Simulation summary

wurtzite-structure Al0.75Sc0.25N with 6.25% cation-site occupancy by hafnium and 2.08% charge-compensating metal-site vacancies, zero stress, single Al32Sc12Hf3N48 SQS, monodomain state
functional: r2SCAN+rVV10
remark: not checked against measurements
piezoelectric constant e33: 2.72 C/m²
piezoelectric constant e31: -0.68 C/m²
piezoelectric constant e15: -0.21 C/m²
piezoelectric constant e31,f of a clamped film: -2.26 C/m²

bare InP(110), surface In atom (bonded to 3 P, and to O of the adsorbate; 0.5 Å below the adsorbate-free surface's top heavy atom; one of 2 alike) beside the adsorbed product of the step MoO2Cl2 → MoO2Cl* + Cl*, coverage 0.68 per nm²
functional: r2SCAN+rVV10
remark: the product may have lower forms
shortest bond length In-P: 2.51 Å
longest bond length In-P: 2.54 Å
bond length In-O (to the adsorbate): 2.39 Å

reaction SiCl3CH2CHCH2* → CH2CHCH2* + SiCl3* on Si-terminated PtSi(011) (axes b < a < c)
functional: r2SCAN+rVV10//rev-vdW-DF2
remark: the same calculation in rev-vdW-DF2 missed its lab check; a lower path, on which other bonds change too, may exist
activation barrier from the adsorbed reactant: 1.69 eV
energy of the transition state relative to the gas-phase reactant: -0.44 eV

dissociative electron capture by gaseous SnFI to give SnF + I⁻
functional: B2GP-PLYP-D3(BJ)//ωB97X-D3(BJ)
remark: not checked against measurements
thermochemical threshold energy at 0 K: -0.06 eV

non-crystalline In-Ga oxide of metal composition In:Ga = 1:1, O atom (neighbours Ga at 1.86 Å (which has 5 O), In at 2.10 Å (5 O), In at 2.17 Å (6 O), Ga at 2.31 Å (5 O)), no defects, quench #2, broadening = 1 eV, energy calibrated to expt. ZnO peak
functional: r2SCAN with a full core hole
remark: not checked against measurements; a learned potential made the glass
peak cross-section of the O K-edge absorption (1st of 3 peaks): 0.81 Mb
peak cross-section of the O K-edge absorption (2nd of 3 peaks): 0.81 Mb
peak cross-section of the O K-edge absorption (3rd of 3 peaks): 1.05 Mb

Al dopant on the Hf site at the 180° (100) domain wall in orthorhombic Pca2_1 HfO2, defect of charge -1 at (0.5, 0, 0.5) in paraelectric parent coordinates, one per 51 Å² of wall, tetragonal pattern unreversed, polar layers unshifted, oxygen staying within its cation tetrahedron as the wall advances
functional: r2SCAN on r2SCAN+rVV10 geometries
remark: not checked against measurements; depends on the cell's width
barrier for the same area of wall without the defect: 0.321 eV

aqueous oxidation of the Si-H bond of Si(OSiH3)(SiH3)2-H (a cluster model of silicon's native oxide) by HO2⁻, with 3 extra water molecules treated explicitly, 1 mol L⁻¹ etchant, oxidation via a multistep mechanism
functional: LC-ωPBE-D3(BJ)/SMD//B3LYP-D4
remark: this method missed its lab check
Gibbs energy barrier at 25 °C (largest rise from the reactants or any minimum reached first): 80.8 kJ/mol
log10 of the Eyring rate per bond in s⁻¹ (25 °C, 1 mol/L of etchant): -1.4

(101)-oriented α-cristobalite SiO2 with 4.9 single surface silanol groups per square nanometer, etch step (*O)3Hf(OH) + HCl(g) → (*O)3HfCl + H2O(g) (HCl replacing OH; Hf in place of the reacting Si atom), in-plane cell area of 1.63 nm²
functional: RPBE//r2SCAN+rVV10
remark: r2SCAN+rVV10 missed its lab check on barriers; a higher saddle may lie on the way; the saddle covers only a later part of the step; the saddle covers only part of the step
reverse barrier (from the adsorbed products): 0.17 eV